{"compound": "RbIBrCl", "space_group": "P21/m, No. 11", "method": "r2SCAN+rVV10", "density [g/cm³]": 3.74, "cohesive energy [eV/atom]": 2.43}
{"compound": "ordered Mg0.5Hg0.5CO3", "space_group": "R-3, No. 148", "method": "r2SCAN", "density [g/cm³]": 5.38, "energy above competing phases [meV/atom]": -10, "cohesive energy [eV/atom]": 5.07}
{"compound": "KLiHfS3", "space_group": "Cmcm", "method": "r2SCAN+rVV10", "density [g/cm³]": 4.18, "energy above competing phases [meV/atom]": 19, "cohesive energy [eV/atom]": 4.81}
{"compound": "tetragonal ZrO2", "experiment": "density 6.1 g/cm³ (tetragonal, theoretical density); ZrO2 (monoclinic, P21/c): cohesive energy 7.562 eV per atom (0 K)", "method": "r2SCAN", "density [g/cm³]": 6.04, "energy above competing phases [meV/atom]": 27, "cohesive energy [eV/atom]": 7.51}
{"compound": "wurtzite BeS", "experiment": "BeS (ZnS type, F-43m): density 2.36 g/cm³; BeS (zincblende, F-43m): cohesive energy 200.8 kcal/mol", "method": "r2SCAN", "density [g/cm³]": 2.36, "cohesive energy [eV/atom]": 4.59}
{"compound": "rubidium copper iodide Rb3CuI4", "space_group": "I-43m, No. 217", "system": "NM calculation", "method": "r2SCAN+rVV10", "density [g/cm³]": 4.38, "cohesive energy [eV/atom]": 2.83}
{"compound": "CeRu4P12", "space_group": "Im-3", "system": "no spin", "method": "r2SCAN", "density [g/cm³]": 5.81, "cohesive energy [eV/atom]": 4.87}
{"compound": "cesium copper sulfide CsCu2S2", "space_group": "I4/mcm, No. 140", "method": "r2SCAN+rVV10", "density [g/cm³]": 4.07, "cohesive energy [eV/atom]": 3.67, "states at Fermi level [per eV per atom]": 0.381}